Calculated properties

At the r²SCAN level, Mn-for-Cu substitution at the coincidence-site-lattice interface of θ-CuAl₂(001) (Al-terminated) and TaN(0001) (WC-type, N-terminated) (most stable site, solute coverage 1 atom per 1.08 nm², 3:15 coincidence cell, 15° rotation, TaN strained 0.1% and -3.7%) (remark: an idealized interface, with no sites tried inside the TaN) shows a distance from the Mn solute to the nearest Cu atom of 2.45 Å, a distance from the Mn solute to the nearest Al atom of 2.56 Å, an on-site moment of the Mn solute by Hirshfeld population analysis of 3.16 μB and a manganese solute atomic volume from Voronoi analysis of 14.3 Å3.